{"compound": "ordered Cs0.25K0.75F", "space_group": "Pm-3m, No. 221", "method": "r2SCAN meta-GGA", "ΔH_mix relative to CsF (Fm-3m) and KF (Fm-3m) [meV per atom]": 57.77}